Simulation summary

rutile IrO<sub>2</sub>(100)/hexagonal MoS<sub>2</sub>(0001)
functional: r2SCAN+rVV10
remark: this method failed a lab check: work of separation
ideal work of separation (W<sub>sep</sub>): 0.350 J/m2

Aea2 Si2CN4(100) on F-43m CuI(110)
functional: r2SCAN+rVV10
ideal work of separation (W<sub>sep</sub>): 0.330 J/m2
minimum atom–atom distance between film and substrate: 1.88 angstrom
interface dipole: 0.0396 eV

Pm-3m KMgF3(100) on Fd-3m Si(110), fit 3
functional: r2SCAN+rVV10
ideal work of separation (W<sub>sep</sub>): 0.452 J/m2
minimum atom–atom distance between film and substrate: 1.69 angstrom
interface dipole: -1.48 eV

zinc-blende BeTe(100)/zinc-blende ZnTe(110)
functional: r2SCAN+rVV10
ideal work of separation (W<sub>sep</sub>): 0.300 J/m2
minimum atom–atom distance between film and substrate: 2.37 angstrom
interface dipole: 1.02 eV